Simulation summary

Task: estimate the LDA result for monoclinic ZnCd₃Se₃Te [No. 8] (remark: doubtful: the gap is so narrow that the bands may be inverted).
Answer: harmonic mean of the directional hole effective masses 0.090 mₑ

Task: estimate the GGA-PBEsol result for monoclinic Ni₂PtPdHf₄Si₄ [No. 6].
Answer: harmonic mean of the directional hole effective masses 0.710 mₑ, G_H 76.68 GPa, aggregate Young's modulus Y (VRH) 199.2 GPa, ω_max(Γ) of the simulation cell 329.9 cm-1, excess enthalpy over a mechanical mixture of R3m Hf₂PtNiSi₂ and R3m Hf₂PdNiSi₂ 0.246 meV per atom and Poisson's ratio ν_H in the Hill approximation 0.299

Q: What does GGA-PBEsol give for an ultrathin sheet of monoclinic SnSe (tin monoselenide) [No. 11] (4-layer-thick film) (remark: doubtful: the cells may differ in a second way, such as a distortion that only some of them made, so their differences needn't come from the stated change)?
A: The harmonic mean of the directional hole effective masses is 0.151 mₑ.

Task: estimate the r²SCAN result for monoclinic ZnMg₄S₃Se₂ [No. 8] (remark: doubtful).
Answer: harmonic mean of the directional hole effective masses 0.679 mₑ

Task: estimate the HSE06 result for Hg4Sr3ZnO8 [R-3m] (remark: doubtful).
Answer: harmonic mean of the directional hole effective masses 1.382 mₑ

Q: What does r²SCAN give for orthorhombic Rh₂Sr₃BaH₁₀ [No. 25]?
A: The harmonic mean of the directional hole effective masses is 1.224 mₑ and the excess enthalpy over a mechanical mixture of I4mm Sr₂RhH₅ and I4mm Ba₂RhH₅ is 8.025 meV per atom.

Q: What does rVV10 give for monoclinic ordered CdI₁.₅Br₀.₅ [No. 6] (remark: doubtful: it relaxed to a cell whose proportions differ from the given one's by over 8%)?
A: The harmonic mean of the directional hole effective masses is 0.780 mₑ, the G_H is 8.87 GPa, the aggregate Young's modulus Y (VRH) is 23.23 GPa, the ω_max(Γ) of the simulation cell is 148.7 cm-1, the excess enthalpy over a mechanical mixture of R3̄m CdBr₂ and R3̄m CdI₂ is 7.267 meV per atom and the Poisson's ratio ν_H in the Hill approximation is 0.309.

Task: estimate the LAK result for monoclinic IrKTe₂ [No. 12] (remark: doubtful).
Answer: harmonic mean of the directional hole effective masses 1.352 mₑ

Q: What does r2SCAN+D3(BJ) give for 1T-platinum disulfide (remark: doubtful)?
A: The harmonic mean of the directional hole effective masses is 1.203 mₑ.

Task: estimate the LDA result for an ultrathin sheet of monoclinic Sn₃S₄Se₂ [No. 12] (1L).
Answer: harmonic mean of the directional hole effective masses 0.385 mₑ

Task: estimate the mTASK result for hexagonal Ga₅BN₆ [No. 189].
Answer: harmonic mean of the directional hole effective masses 1.940 mₑ

Task: estimate the BEEF-vdW result for Cs4Mg2SnSi [Amm2] (remark: doubtful).
Answer: harmonic mean of the directional hole effective masses 0.928 mₑ

Q: What does r2SCAN+D3(BJ) give for an ultrathin sheet of rhombohedral Mo₂Nb₂O₁₁ [No. 166] (2-layer-thick film) (remark: doubtful)?
A: The harmonic mean of the directional hole effective masses is 1.529 mₑ.

Q: What does r²SCAN give for monoclinic SnAg₂BeTe₂S₂ [No. 5]?
A: The harmonic mean of the directional hole effective masses is 0.284 mₑ and the excess enthalpy over a mechanical mixture of I4̄ BeAg₂SnS₄ and I4̄ BeAg₂SnTe₄ is 32.42 meV per atom.

Q: What does rMS-RPBEl give for monoclinic Al₃Ga₂AsSb₄ [No. 8]?
A: The harmonic mean of the directional hole effective masses is 0.144 mₑ.

Task: estimate the LDA result for tetragonal GaAlTe₅ [No. 82].
Answer: harmonic mean of the directional hole effective masses 0.316 mₑ, G_H 22.11 GPa, aggregate Young's modulus Y (VRH) 52.11 GPa, ω_max(Γ) of the simulation cell 321.4 cm-1, excess enthalpy over a mechanical mixture of I4/m Ga₂Te₅ and I4/m Al₂Te₅ 0.920 meV per atom and Poisson's ratio ν_H in the Hill approximation 0.178

Q: What does r2SCAN+rVV10 give for a sheet of Mn3PtS8 [R-3m] (2 layers)?
A: The harmonic mean of the directional hole effective masses is 0.702 mₑ and the maximum local spin moment is 3.128 μ_B.

Task: estimate the r²SCAN result for tetragonal CaKAs [No. 129] (remark: doubtful: two programs disagree under PBEsol).
Answer: harmonic mean of the directional hole effective masses 2.447 mₑ

Task: estimate the r²SCAN result for CaH2PbO2Br2 [Cm].
Answer: harmonic mean of the directional hole effective masses 1.705 mₑ

Task: estimate the LDA result for an ultrathin sheet of orthorhombic BSe (boron monoselenide) [No. 42] (3-layer-thick film).
Answer: harmonic mean of the directional hole effective masses 6.770 mₑ

Q: What does r²SCAN give for orthorhombic CdAg₂SiS₂Se₂ [No. 42]?
A: The harmonic mean of the directional hole effective masses is 0.718 mₑ.

Task: estimate the BLYP result for orthorhombic Hf₂AgLiSc₂Se₈ [No. 44].
Answer: harmonic mean of the directional hole effective masses 0.403 mₑ and excess enthalpy over a mechanical mixture of Imma ScLiHfSe₄ and Imma ScAgHfSe₄ 0.999 meV per atom

Task: estimate the LDA result for monoclinic ordered WS₁.₅Te₀.₅ [No. 12].
Answer: harmonic mean of the directional hole effective masses 0.839 mₑ

Task: estimate the GGA-PBEsol result for monoclinic Sn₂Sr₃BaO₈ [No. 8] (remark: doubtful).
Answer: harmonic mean of the directional hole effective masses 4.648 mₑ